We ran HSE06 on cubic Ba₂SrCa (F4̄3m) and found that its calculated band gap is 0.00 eV. We ran HSE06 on hexagonal Ti₂Mn₃Si (P6₃/mmc) and found that its calculated band gap is 0.00 eV.